formula  symmetry  functional  DOS(E_F) [per eV per atom]
CoTi2V2  I4/mmm, #139  r2SCAN  1.08
Cr2Sb3  C2/m, #12  r2SCAN  0.35
Ac2Si3Zn6  P-62m, #189  r2SCAN  0.096
Sr6Ag2Al  Fmmm  r2SCAN  0.69
As2Ni3  Ibam, #72  r2SCAN  0.45
MoTa8  I4/mmm, #139  r2SCAN  1.11
AuIn5Rh6  Cmmm, #65  r2SCAN  0.19
Co6FeGa5  Cmmm, #65  r2SCAN  0.31
ordered Hf0.25Zr0.75Ru  R-3m, #166  r2SCAN  0.22
AgAu6Ba2Cu  C2/m, #12  r2SCAN  0.32
CuIn3  Pnma, #62  r2SCAN  0.36
AlGa8Zn5  I-4, #82  r2SCAN  0.28